{"compound": "Li14P2N6O3", "space_group": "P-3", "system": "-2.4% biaxial strain in the (0001) plane", "method": "r²SCAN", "effective mass of electrons [m_e]": 0.68}
{"compound": "TiMoReS6", "space_group": "P3m1", "system": "at 1 GPa", "method": "HISS", "calculated band gap [eV]": 0.00}
{"compound": "InAl7P2As6", "space_group": "Pm", "method": "PET-OMAD-S (machine-learned potential)", "formation enthalpy [eV per atom]": -0.42}
{"compound": "Mg2HgZnSe4", "space_group": "R3m", "method": "vdW-DF-cx", "formation enthalpy [eV per atom]": -0.85}
{"compound": "Fe5CoPd2Ni2", "space_group": "P4/mmm", "method": "r²SCAN", "total magnetic moment per atom [μB/atom]": 1.93}
{"compound": "UPd2Sn2", "space_group": "I4/mmm", "method": "LDA", "cell volume per atom [A^3/atom]": 20.5}
{"compound": "BePbN2", "space_group": "I-42d", "system": "on the lattice of BeGeN2", "method": "r²SCAN", "elastic stiffness coefficient c33 [GPa]": 434.1, "elastic stiffness coefficient c44 [GPa]": 149.6, "ν_VRH": 0.393, "longitudinal wave velocity of the polycrystalline aggregate [km s⁻¹]": 6.667, "speed of sound (shear waves, polycrystal) [km s⁻¹]": 2.804, "elastic Debye temperature θD [K]": 450.1}
{"compound": "TiVN2", "space_group": "R-3m", "system": "-1.2% uniaxial strain along [11-20]", "method": "GFN1-xTB (tight binding)", "cell volume per atom [A^3/atom]": 8.3}